Simulation summary

According to r2SCAN meta-GGA, SbB4As3O16 in P-4 has a shear modulus G of 39 GPa and a Young's modulus of 95 GPa. According to r2SCAN meta-GGA, Al7O9 in P21/m has a ΔHf of -3.0 eV per atom. At the r2SCAN meta-GGA level, the neutral V_{Mn} defect in MnNi2Al3 in P-3m1 shows a net magnetic moment of the vacancy supercell relative to the pristine supercell of 4.23 μB. At the r2SCAN meta-GGA level, Cr17FeSi36 in P4/mmm shows a shear modulus G of 180 GPa and a Young's modulus of 421 GPa. According to r2SCAN meta-GGA, Ag2GaO4 in I41/amd has a ΔHf of -0.7 eV per atom. At the r2SCAN meta-GGA level, BeZnPo2 in I-42d shows a r2SCAN electronic dielectric constant of 9.71. At the r2SCAN+rVV10 level, CuHg3Be3AlTe8 in P-4 shows a ΔHf of -0.3 eV per atom. At the r2SCAN meta-GGA level, NaLiBe3O4 in I4/m shows a density ρ of 2.84 g/cm³, an energy above the convex hull of competing phases of 9 meV per atom and a cohesive energy of the solid of 5.40 eV per atom. At the r2SCAN+rVV10 level, SrBeSi2S6 in I4/mcm shows an atomic volume of 22 Å3/atom. At the r2SCAN meta-GGA level, Ni7H8 in Fm-3m shows an atomic volume of 6 Å3/atom. At the r2SCAN+U level, Ni2MoO6 in Pbcn shows a surface V_O formation energy of 0.42 eV. According to DFT (PBEsol), NaLi5Zn6V5SbO24 in P1 has a shear modulus G of 20 GPa and a Young's modulus of 53 GPa. According to r2SCAN+D4, TbGeSe3 in P21/c has a density ρ of 6.25 g/cm³ and an energy above the convex hull of competing phases of 38 meV per atom. According to HSE06 hybrid DFT, K2HfO3 in P63/mcm has a calculated band-gap energy of 5.8 eV. At the r2SCAN meta-GGA level, ReNi23Si8 in P4/mmm shows a largest atom-resolved magnetic moment of 0.46 μB, a magnetization of 0.13 T and a magnitude of the spin polarisation P at the Fermi energy of 36 %. At the r2SCAN meta-GGA level, CoTe3 in R-3 shows a calculated band-gap energy of 0.0 eV. At the r2SCAN meta-GGA level, the K2Li2CuGaSe4 (001) surface in Ibam shows a surface energy of 0.3 J m-2. At the HSE06 hybrid DFT level, dimorphite (tetraarsenic trisulfide) shows a calculated band-gap energy of 2.7 eV. According to r2SCAN meta-GGA, Sm2HfN3 in C2/m (remark: 4f moments left out) has a total magnetic moment per atom of 0.0 μ_B/atom. According to a fit to the RPA's screening (on r2SCAN's bands), SrCa2Sn3Te6 in P-3m1 has a range-separation parameter μ of 1.18 Å⁻¹. At the r2SCAN meta-GGA level, BiCu3Se4 in I-42m shows a total magnetic moment per atom of 0.0 μ_B/atom. At the r2SCAN meta-GGA level, the BaNd4Os5Si15 (110) surface in I4 shows a surface energy of 1.4 J m-2. According to HSE06 hybrid DFT, ZnZrN2 in P2/m has a calculated band-gap energy of 2.3 eV. According to r2SCAN meta-GGA, Li8MgNi in R-3m has a shear modulus G of 9 GPa and a Young's modulus of 23 GPa.